Computed values

We ran GGA-PBEsol on tetragonal VZn5Ag2 (I4/mmm) (at the lattice parameters of VAu5Ag2) and found that its magnetic moment per atom is 0.11 Bohr magnetons per atom.

We ran GGA-PBEsol on Nb5Pt (C2/m) and found that its atomic volume is 17.1 Å³/atom.